Computed values

[PBEsol on HSE06 geometries] wurtzite AlN in P6_3mc, hexagonal, native N interstitial, charge 0, spin 1/2, about Cs symmetry, nucleus: Al with 4 N at 1.84 to 1.88 Å, 2.56 Å from the atom with the most spin, mean of 2 alike: ²⁷Al CQ = 8.46 MHz, N↑ − N↓ in the atom's Voronoi cell = 0.025 electrons